{"formula": "TiAg2", "sg": "P6/mmm", "xc": "r2SCAN", "transport spin polarisation Pt (negative for minority spin) [%]": 0.00, "minimum plasma frequency over all directions [eV]": 4.21, "largest principal value of the plasma frequency tensor [eV]": 5.72, "resistivity–MFP product [10⁻¹⁶ Ω m²]": 9.9, "resistivity–mean free path product along the most favorable axis [10⁻¹⁶ Ω m²]": 7.1, "product of bulk resistivity and mean free path along the least favourable axis [10⁻¹⁶ Ω m²]": 12.3}
{"formula": "Cu6Zn6Ge", "sg": "I4/mmm", "xc": "r2SCAN", "transport spin polarisation Pt (negative for minority spin) [%]": 0.00, "minimum plasma frequency over all directions [eV]": 6.45, "largest principal value of the plasma frequency tensor [eV]": 7.92, "resistivity–MFP product [10⁻¹⁶ Ω m²]": 10.3, "resistivity–mean free path product along the most favorable axis [10⁻¹⁶ Ω m²]": 9.3, "product of bulk resistivity and mean free path along the least favourable axis [10⁻¹⁶ Ω m²]": 13.3}
{"formula": "Ge5Se6", "sg": "C2/m", "xc": "r2SCAN", "transport spin polarisation Pt (negative for minority spin) [%]": 0.00, "minimum plasma frequency over all directions [eV]": 2.74, "largest principal value of the plasma frequency tensor [eV]": 3.06, "resistivity–MFP product [10⁻¹⁶ Ω m²]": 28.3, "resistivity–mean free path product along the most favorable axis [10⁻¹⁶ Ω m²]": 25.6, "product of bulk resistivity and mean free path along the least favourable axis [10⁻¹⁶ Ω m²]": 31.5}
{"formula": "Ca2In", "sg": "Pnma", "xc": "r2SCAN", "transport spin polarisation Pt (negative for minority spin) [%]": 0.00, "minimum plasma frequency over all directions [eV]": 1.56, "largest principal value of the plasma frequency tensor [eV]": 2.13, "resistivity–MFP product [10⁻¹⁶ Ω m²]": 42.0, "resistivity–mean free path product along the most favorable axis [10⁻¹⁶ Ω m²]": 35.5, "product of bulk resistivity and mean free path along the least favourable axis [10⁻¹⁶ Ω m²]": 62.4}
{"formula": "VCoB3", "sg": "Cmcm", "xc": "r2SCAN", "transport spin polarisation Pt (negative for minority spin) [%]": 0.00, "minimum plasma frequency over all directions [eV]": 2.70, "largest principal value of the plasma frequency tensor [eV]": 4.11, "resistivity–MFP product [10⁻¹⁶ Ω m²]": 13.8, "resistivity–mean free path product along the most favorable axis [10⁻¹⁶ Ω m²]": 10.6, "product of bulk resistivity and mean free path along the least favourable axis [10⁻¹⁶ Ω m²]": 29.4}
{"formula": "VGe2 (vanadium digermanide)", "sg": "I4/mmm", "xc": "r2SCAN", "transport spin polarisation Pt (negative for minority spin) [%]": 0.00, "minimum plasma frequency over all directions [eV]": 3.97, "largest principal value of the plasma frequency tensor [eV]": 5.09, "resistivity–MFP product [10⁻¹⁶ Ω m²]": 12.8, "resistivity–mean free path product along the most favorable axis [10⁻¹⁶ Ω m²]": 11.6, "product of bulk resistivity and mean free path along the least favourable axis [10⁻¹⁶ Ω m²]": 16.2}
{"formula": "Sn2SbAs3", "sg": "P-3m1", "xc": "r2SCAN+rVV10", "transport spin polarisation Pt (negative for minority spin) [%]": 0.00, "rms group velocity of electrons at the Fermi energy [10⁵ m/s]": 12.65, "minimum plasma frequency over all directions [eV]": 8.29, "resistivity–MFP product [10⁻¹⁶ Ω m²]": 9.3, "resistivity–mean free path product along the most favorable axis [10⁻¹⁶ Ω m²]": 9.2, "product of bulk resistivity and mean free path along the least favourable axis [10⁻¹⁶ Ω m²]": 9.3}
{"formula": "LiNiH3", "sg": "Pm-3m", "xc": "r2SCAN", "transport spin polarisation Pt (negative for minority spin) [%]": 0.00, "minimum plasma frequency over all directions [eV]": 6.30, "largest principal value of the plasma frequency tensor [eV]": 6.30, "resistivity–MFP product [10⁻¹⁶ Ω m²]": 10.7, "resistivity–mean free path product along the most favorable axis [10⁻¹⁶ Ω m²]": 10.7, "product of bulk resistivity and mean free path along the least favourable axis [10⁻¹⁶ Ω m²]": 10.7}
{"formula": "ThB4 (thorium tetraboride)", "sg": "P4/mbm", "xc": "r2SCAN", "transport spin polarisation Pt (negative for minority spin) [%]": 0.00, "minimum plasma frequency over all directions [eV]": 4.09, "largest principal value of the plasma frequency tensor [eV]": 6.14, "resistivity–MFP product [10⁻¹⁶ Ω m²]": 14.7, "resistivity–mean free path product along the most favorable axis [10⁻¹⁶ Ω m²]": 9.6, "product of bulk resistivity and mean free path along the least favourable axis [10⁻¹⁶ Ω m²]": 19.9}
{"formula": "Cu3Zn", "sg": "I4/mmm", "xc": "r2SCAN", "transport spin polarisation Pt (negative for minority spin) [%]": 0.00, "minimum plasma frequency over all directions [eV]": 9.28, "largest principal value of the plasma frequency tensor [eV]": 9.64, "resistivity–MFP product [10⁻¹⁶ Ω m²]": 6.8, "resistivity–mean free path product along the most favorable axis [10⁻¹⁶ Ω m²]": 6.5, "product of bulk resistivity and mean free path along the least favourable axis [10⁻¹⁶ Ω m²]": 6.9}
{"formula": "In3SbTe2 (IST)", "sg": "Immm", "xc": "r2SCAN+rVV10", "transport spin polarisation Pt (negative for minority spin) [%]": 0.00, "rms group velocity of electrons at the Fermi energy [10⁵ m/s]": 11.66, "minimum plasma frequency over all directions [eV]": 5.45, "resistivity–MFP product [10⁻¹⁶ Ω m²]": 17.3, "resistivity–mean free path product along the most favorable axis [10⁻¹⁶ Ω m²]": 14.8, "product of bulk resistivity and mean free path along the least favourable axis [10⁻¹⁶ Ω m²]": 19.7}
{"formula": "TmS (thulium monosulfide)", "sg": "Fm-3m", "xc": "r2SCAN", "transport spin polarisation Pt (negative for minority spin) [%]": 0.00, "minimum plasma frequency over all directions [eV]": 7.33, "largest principal value of the plasma frequency tensor [eV]": 7.33, "resistivity–MFP product [10⁻¹⁶ Ω m²]": 9.5, "resistivity–mean free path product along the most favorable axis [10⁻¹⁶ Ω m²]": 9.5, "product of bulk resistivity and mean free path along the least favourable axis [10⁻¹⁶ Ω m²]": 9.5}